Calculated properties

B3LYP-D4/C-PCM with no outer waters run on aqueous species Hf(C3H2O4)(H2O)6²⁺, square antiprismatic, singlet, ligand bound by 2 carboxyl O; ligand, in any protonation state: malonate finished: maximum harmonic vibrational wavenumber = 3811 cm⁻¹
B3LYP-D4/C-PCM with no outer waters run on aqueous species Zn(C3H4N2)(H2O)5²⁺, octahedral, singlet, ligand bound by 1 ring N, protonated at ring N; ligand, in any protonation state: imidazole finished: maximum harmonic vibrational wavenumber = 3829 cm⁻¹
B3LYP-D4/C-PCM with no outer waters run on aqueous [Bi(NH3)4(H2O)4]³⁺, distorted dodecahedral, singlet finished: maximum harmonic vibrational wavenumber = 3848 cm⁻¹
B3LYP-D4/C-PCM with no outer waters run on [Zn(P2O7)(H2O)4]2− in water, octahedral, singlet, ligand bound by 2 phosphoryl O; ligand, in any protonation state: pyrophosphate finished: maximum harmonic vibrational wavenumber = 3831 cm⁻¹
B3LYP-D4/C-PCM with no outer waters run on [Co(NO2)(H2O)4]⁺ cation in water, distorted octahedral, quartet, ligand bound by 2 O; ligand, in any protonation state: nitrite finished: maximum harmonic vibrational wavenumber = 3826 cm⁻¹
B3LYP-D4/C-PCM with no outer waters run on [In(C2O4)2(H2O)2]⁻(aq), distorted octahedral, singlet, ligand bound by 4 carboxyl O; ligand, in any protonation state: oxalate finished: maximum harmonic vibrational wavenumber = 3801 cm⁻¹
B3LYP-D4/C-PCM with no outer waters run on uncharged aqueous species [Hf(H3SiO4)(OH)3(H2O)2], distorted octahedral, singlet, ligand bound by 1 O, protonated at O ×3; ligand, in any protonation state: silicate finished: maximum harmonic vibrational wavenumber = 3863 cm⁻¹
B3LYP-D4/C-PCM with no outer waters run on [Ga(NH3)(H2O)5]³⁺ in aqueous solution, octahedral coordination, spin singlet finished: maximum harmonic vibrational wavenumber = 3788 cm⁻¹
B3LYP-D4/C-PCM with no outer waters run on [Sc(HPO4)(H2O)5]⁺ cation in water, pentagonal bipyramidal, singlet, ligand bound by 2 phosphoryl O, protonated at phosphoryl O; ligand, in any protonation state: phosphate finished: maximum harmonic vibrational wavenumber = 3841 cm⁻¹
B3LYP-D4/C-PCM with no outer waters run on [MnCl2(OH)(H2O)]⁻(aq), tetrahedral, sextet finished: maximum harmonic vibrational wavenumber = 3823 cm⁻¹
B3LYP-D4/C-PCM with no outer waters run on [Si(C6H4O2)3]2− in water, octahedral, singlet, ligand bound by 6 phenolic O; ligand, in any protonation state: catecholate finished: maximum harmonic vibrational wavenumber = 3192 cm⁻¹
B3LYP-D4/C-PCM with no outer waters run on aqueous [Hf(C3H2O4)(OH)4]²⁻, octahedral, singlet, ligand bound by 2 carboxyl O; ligand, in any protonation state: malonate finished: maximum harmonic vibrational wavenumber = 3846 cm⁻¹
B3LYP-D4/C-PCM with no outer waters run on aqueous species Ga(NO3)(H2O)5²⁺, octahedral, singlet, ligand bound by 1 O; ligand, in any protonation state: nitrate finished: maximum harmonic vibrational wavenumber = 3785 cm⁻¹
B3LYP-D4/C-PCM with no outer waters run on [RuF3(OH)2(H2O)]2− in water, spin-1/2 octahedral complex finished: maximum harmonic vibrational wavenumber = 3796 cm⁻¹
B3LYP-D4/C-PCM with no outer waters run on uncharged aqueous species [MnO2(OH)2], tetrahedral, doublet finished: maximum harmonic vibrational wavenumber = 3689 cm⁻¹
B3LYP-D4/C-PCM with no outer waters run on aqueous species La(NO3)(H2O)7²⁺, square antiprismatic, singlet, ligand bound by 1 O; ligand, in any protonation state: nitrate finished: maximum harmonic vibrational wavenumber = 3839 cm⁻¹
B3LYP-D4/C-PCM with no outer waters run on aqueous [Sb(OH)6]⁻, octahedral, singlet finished: maximum harmonic vibrational wavenumber = 3784 cm⁻¹
B3LYP-D4/C-PCM with no outer waters run on aqueous species Ru(NH3)4(H2O)2²⁺, octahedral coordination, spin singlet finished: maximum harmonic vibrational wavenumber = 3814 cm⁻¹
B3LYP-D4/C-PCM with no outer waters run on [Au(OH)2(H2O)2]⁺ cation in water, square planar, S = 0 finished: maximum harmonic vibrational wavenumber = 3748 cm⁻¹
B3LYP-D4/C-PCM with no outer waters run on aqueous species Hg(NH3)2(H2O)3²⁺, singlet trigonal-bipyramidal complex finished: maximum harmonic vibrational wavenumber = 3840 cm⁻¹
B3LYP-D4/C-PCM with no outer waters run on uncharged aqueous species [MgCl(OH)(H2O)4], octahedral coordination, spin singlet finished: maximum harmonic vibrational wavenumber = 3840 cm⁻¹
B3LYP-D4/C-PCM with no outer waters run on aqueous species Pb(NH3)5²⁺, roughly square pyramidal, singlet finished: maximum harmonic vibrational wavenumber = 3579 cm⁻¹
B3LYP-D4/C-PCM with no outer waters run on C6H8O7(aq), singlet, protonated at alcohol O and carboxyl O ×3; ligand, in any protonation state: citrate finished: maximum harmonic vibrational wavenumber = 3695 cm⁻¹
B3LYP-D4/C-PCM with no outer waters run on aqueous species Cr(OH)(H2O)5²⁺, geometry: octahedral, multiplicity: 4 finished: maximum harmonic vibrational wavenumber = 3804 cm⁻¹